First-principles data

| compound | system | functional | remark | polarisation switching barrier [meV per formula unit] | energy difference between the reversed and initial states at fixed dopant positions [meV per formula unit] | ferroelectric polarization Ps along c, half of the total reversal 2P_s [μC/cm²] |
|---|---|---|---|---|---|---|
| GaN (wurtzite), Mg content 16.7% and Si content 16.7% of cation sites | -2% biaxially strained (0001) film, disorder represented by a single Ga32Mg8Si8N48 SQS, concerted polarization flip through the flat-layered hexagonal structure | r2SCAN+rVV10 | not checked against measurements | 620.6 | 2.8 | 143.2 |